Calculated properties

According to DD-PBE0, N_O in amorphous Ga-Zn oxide (Ga:Zn = 2:1) (O site, originally CN = 3 with r(O–Ga) = 1.85, 1.90, 1.90 Å) (remark: a learned potential made the glass; not checked against measurements, and a related check on crystals missed; one site in one model) has a ΔE for filling V_O with ½N₂ (q = 0 → -1, E_F = E_CBM, negative if favorable) of -1.40 eV and a ΔE for filling V_O with ½N₂ (q = +2 → -1, E_F = E_CBM, negative if favorable) of -3.97 eV.
At the HISS level, F_O in amorphous In-Zn oxide (In:Zn = 2:1) (O site, originally CN = 3 with r(O–In) = 2.04, 2.05, 2.11 Å) (remark: a learned potential made the glass; not checked against measurements; one site in one model) shows a ΔE for filling V_O with ½F₂ (q = 0 → +1, E_F = E_CBM, negative if favorable) of -4.50 eV and a ΔE for filling V_O with ½F₂ (q = +2 → +1, E_F = E_CBM, negative if favorable) of -4.88 eV.
According to r²SCAN, the O-site F dopant in low-density a-InGaZnO₄ (5.24 g/cc) (at the oxygen site bound to gallium at 1.82 and 1.89 Å and to zinc at 2.03 Å before defect formation) (remark: a learned potential made the glass; not checked against measurements; one site in one model) has a ΔE for filling V_O with ½F₂ (q = 0 → +1, E_F = E_CBM, negative if favorable) of -4.75 eV and a ΔE for filling V_O with ½F₂ (q = +2 → +1, E_F = E_CBM, negative if favorable) of -4.16 eV.
At the HISS level, a-InGaZnO (In:Ga:Zn = 2:3:1) with one O atom replaced by Cl (O site, d(O–Ga) = 1.88, 2.02 Å, d(O–Zn) = 2.12 Å and d(O–In) = 2.22 Å in the defect-free cell) (remark: a learned potential made the glass; not checked against measurements; one site in one model) shows a ΔE for filling V_O with ½Cl₂ (q = 0 → +1, E_F = E_CBM, negative if favorable) of -1.45 eV and a ΔE for filling V_O with ½Cl₂ (q = +2 → +1, E_F = E_CBM, negative if favorable) of -1.47 eV.
According to DD-PBE0, a-InGaZnO (In:Ga:Zn = 2:1:1) with one O atom replaced by N (O site, originally CN = 3 with r(O–In) = 2.02, 2.06, 2.12 Å) (remark: a learned potential made the glass; not checked against measurements, and a related check on crystals missed; one site in one model) has a ΔE for filling V_O with ½N₂ (q = 0 → -1, E_F = E_CBM, negative if favorable) of 1.30 eV and a ΔE for filling V_O with ½N₂ (q = +2 → -1, E_F = E_CBM, negative if favorable) of 0.08 eV.
At the DD-PBE0 level, a-InGaZnO (In:Ga:Zn = 1:1:2) with one O atom replaced by F (at the oxygen site bound to gallium at 1.80 and 1.88 Å and to zinc at 1.96 Å before defect formation) (remark: a learned potential made the glass; not checked against measurements; one site in one model) shows a ΔE for filling V_O with ½F₂ (q = 0 → +1, E_F = E_CBM, negative if favorable) of -3.57 eV and a ΔE for filling V_O with ½F₂ (q = +2 → +1, E_F = E_CBM, negative if favorable) of -4.49 eV.
According to HISS, a-InGaZnO (In:Ga:Zn = 1:2:1) with one O atom replaced by Cl (where the host O had bonds of 1.99, 2.16, 2.18 and 2.23 Å to Zn, In, Ga and In, respectively) (remark: a learned potential made the glass; not checked against measurements; one site in one model) has a ΔE for filling V_O with ½Cl₂ (q = 0 → +1, E_F = E_CBM, negative if favorable) of -1.60 eV and a ΔE for filling V_O with ½Cl₂ (q = +2 → +1, E_F = E_CBM, negative if favorable) of -2.93 eV.
According to r²SCAN, a-InGaZnO (In:Ga:Zn = 2:1:2) with one O atom replaced by N (per-site values, averaged) (remark: a learned potential made the glass; not checked against measurements, and a related check on crystals missed) has a ΔE for filling V_O with ½N₂ (q = 0 → -1, E_F = E_CBM, negative if favorable) of 0.42 eV and a ΔE for filling V_O with ½N₂ (q = +2 → -1, E_F = E_CBM, negative if favorable) of 0.94 eV.
At the DD-PBE0 level, F on O's site in amorphous In-Ga-Zn oxide (In:Ga:Zn = 10:1:1) (mean over sites) (remark: a learned potential made the glass; not checked against measurements; the sites that gave a value needn't be typical) shows a ΔE for filling V_O with ½F₂ (q = 0 → +1, E_F = E_CBM, negative if favorable) of -4.37 eV.
According to HSE06 (relaxed in HSE06), F_O in amorphous In-Ga oxide (In:Ga = 1:5) (O site originally coordinated by three Ga at 1.91, 2.06 and 2.07 Å and one In at 2.33 Å) (remark: a learned potential made the glass; not checked against measurements; one site in one model) has a ΔE for filling V_O with ½F₂ (q = 0 → +1, E_F = E_CBM, negative if favorable) of -4.35 eV and a ΔE for filling V_O with ½F₂ (q = +2 → +1, E_F = E_CBM, negative if favorable) of -4.71 eV.
At the DD-PBE0 level, F_O in amorphous In-Zn oxide (In:Zn = 1:1) (O site with d(O–Zn) = 1.95 Å and d(O–In) = 2.05, 2.11 Å in the defect-free cell) (remark: a learned potential made the glass; not checked against measurements; one site in one model) shows a ΔE for filling V_O with ½F₂ (q = 0 → +1, E_F = E_CBM, negative if favorable) of -4.12 eV and a ΔE for filling V_O with ½F₂ (q = +2 → +1, E_F = E_CBM, negative if favorable) of -4.66 eV.
According to HISS, a-InGaZnO (In:Ga:Zn = 3:1:1) with one O atom replaced by F (O site, originally CN = 3 with r(O–In) = 2.09, 2.12, 2.15 Å) (remark: a learned potential made the glass; not checked against measurements; one site in one model) has a ΔE for filling V_O with ½F₂ (q = +2 → +1, E_F = E_CBM, negative if favorable) of -5.00 eV.
According to HSE, a-InGaZnO (In:Ga:Zn = 2:1:3) with one O atom replaced by F (fourfold oxygen site, bonds of 2.10, 2.10 and 2.26 Å to In and 2.17 Å to Zn before defect formation) (remark: a learned potential made the glass; not checked against measurements; one site in one model) has a ΔE for filling V_O with ½F₂ (q = 0 → +1, E_F = E_CBM, negative if favorable) of -5.02 eV and a ΔE for filling V_O with ½F₂ (q = +2 → +1, E_F = E_CBM, negative if favorable) of -4.15 eV.
According to HSE06 (relaxed in HSE06), N_O in amorphous In-Ga oxide (In:Ga = 1:1) (at the oxygen site bound to gallium at 1.84 and 1.86 Å and to indium at 2.08 Å before defect formation) (remark: a learned potential made the glass; not checked against measurements, and a related check on crystals missed; one site in one model) has a ΔE for filling V_O with ½N₂ (q = 0 → -1, E_F = E_CBM, negative if favorable) of 0.52 eV and a ΔE for filling V_O with ½N₂ (q = +2 → -1, E_F = E_CBM, negative if favorable) of 1.23 eV.
According to DD-PBE0, Cl_O in amorphous In-Ga oxide (In:Ga = 3:1) (on a fourfold-coordinated O site with Ga (1.89, 1.98 Å) and In (2.15, 2.45 Å) neighbors in the defect-free host) (remark: a learned potential made the glass; not checked against measurements; one site in one model) has a ΔE for filling V_O with ½Cl₂ (q = 0 → +1, E_F = E_CBM, negative if favorable) of -1.59 eV and a ΔE for filling V_O with ½Cl₂ (q = +2 → +1, E_F = E_CBM, negative if favorable) of -0.59 eV.
According to HSE06 (relaxed in HSE06), a-InGaZnO (In:Ga:Zn = 4:2:3) with one O atom replaced by Cl (O site, originally CN = 3 with r(O–In) = 2.07, 2.10, 2.17 Å) (remark: a learned potential made the glass; not checked against measurements; one site in one model) has a ΔE for filling V_O with ½Cl₂ (q = 0 → +1, E_F = E_CBM, negative if favorable) of -1.64 eV and a ΔE for filling V_O with ½Cl₂ (q = +2 → +1, E_F = E_CBM, negative if favorable) of -1.52 eV.
At the HISS level, a-InGaZnO (In:Ga:Zn = 1:3:2) with one O atom replaced by Cl (where the removed O had bonds to Ga (1.84 and 2.01 Å) and Zn (1.98 and 2.16 Å)) (remark: a learned potential made the glass; not checked against measurements; one site in one model; a lower form of another sort isn't counted) shows a ΔE for filling V_O with ½Cl₂ (q = 0 → +1, E_F = E_CBM, negative if favorable) of -0.53 eV and a ΔE for filling V_O with ½Cl₂ (q = +2 → +1, E_F = E_CBM, negative if favorable) of -1.06 eV.
At the r²SCAN level, F on O's site in amorphous In-Ga-Zn oxide (In:Ga:Zn = 1:3:6) (at an O site originally bonded to Ga at 1.83 Å, Zn at 1.94 Å, Zn at 1.94 Å, Zn at 2.40 Å) (remark: a learned potential made the glass; not checked against measurements; one site in one model) shows a ΔE for filling V_O with ½F₂ (q = 0 → +1, E_F = E_CBM, negative if favorable) of -4.39 eV and a ΔE for filling V_O with ½F₂ (q = +2 → +1, E_F = E_CBM, negative if favorable) of -4.48 eV.
According to r²SCAN, chlorine incorporated in place of oxygen in the amorphous In₂O₃ network (O site, d(O–In) = 2.12, 2.15, 2.17, 2.47 Å in the pristine structure) (remark: a learned potential made the glass; not checked against measurements; one site in one model) has a ΔE for filling V_O with ½Cl₂ (q = 0 → +1, E_F = E_CBM, negative if favorable) of -2.50 eV and a ΔE for filling V_O with ½Cl₂ (q = +2 → +1, E_F = E_CBM, negative if favorable) of -1.41 eV.
According to r²SCAN, a-InGaZnO (In:Ga:Zn = 1:4:1) with one O atom replaced by F (O site, originally CN = 3 with r(O–Ga) = 1.80, 1.81, 2.03 Å) (remark: a learned potential made the glass; not checked against measurements; one site in one model) has a ΔE for filling V_O with ½F₂ (q = 0 → +1, E_F = E_CBM, negative if favorable) of -4.00 eV and a ΔE for filling V_O with ½F₂ (q = +2 → +1, E_F = E_CBM, negative if favorable) of -5.51 eV.
According to HISS, a-InGaZnO (In:Ga:Zn = 3:2:1) with one O atom replaced by F (at the oxygen site bound to gallium at 1.85 and 1.88 Å and to indium at 2.20 Å before defect formation) (remark: a learned potential made the glass; not checked against measurements; one site in one model) has a ΔE for filling V_O with ½F₂ (q = 0 → +1, E_F = E_CBM, negative if favorable) of -4.83 eV and a ΔE for filling V_O with ½F₂ (q = +2 → +1, E_F = E_CBM, negative if favorable) of -4.88 eV.
At the DD-PBE0 level, Cl_O in amorphous In-Ga oxide (In:Ga = 2:1) (O site, d(O–In) = 2.08, 2.14, 2.15, 2.40 Å in the pristine structure) (remark: a learned potential made the glass; not checked against measurements; one site in one model) shows a ΔE for filling V_O with ½Cl₂ (q = 0 → +1, E_F = E_CBM, negative if favorable) of -0.76 eV and a ΔE for filling V_O with ½Cl₂ (q = +2 → +1, E_F = E_CBM, negative if favorable) of -1.08 eV.